With one-shot HSE06 on r²SCAN+rVV10 orbitals and geometries, we obtain for a freestanding (110)-oriented ZrO2 thin film 8 cation layers thick, cut from the ferroelectric orthorhombic Pca2_1 phase (polar axis ∥ c, double-sided HF adsorption at 1 per 37 Å² per face) (remark: not checked against measurements; sensitive to the arrangement of H) a change in ionisation energy from the bare film (from the bulk band edge, mean of both faces) of 1.42 eV.

With one-shot HSE06 on r²SCAN+rVV10 orbitals and geometries, we obtain for a free-standing (100) film of 6 cation layers cut from antipolar orthorhombic (Pbca) HfO2 (indexed on a 10.0 × 5.2 × 5.0 Å cell, with 1 H2O taken up on each face per 26 Å² cell) (remark: not checked against measurements; sensitive to the arrangement of H) a change in ionisation energy from the bare film (from the bulk band edge, mean of both faces) of -0.90 eV.

Calculations on a free-standing (100) slab of nonpolar orthorhombic (Pbcn) Hf0.5Zr0.5O2 with 6 cation layers (indexed with a = 4.9 Å, b = 5.7 Å, c = 5.2 Å, alternating Hf/Zr layers, coverage of 2 H2O per 30 Å² surface cell on each side) with one-shot HSE06 on r²SCAN+rVV10 orbitals and geometries (remark: not checked against measurements; sensitive to the arrangement of H) yield a change in ionisation energy from the bare film (from the bulk band edge, mean of both faces) of -0.43 eV.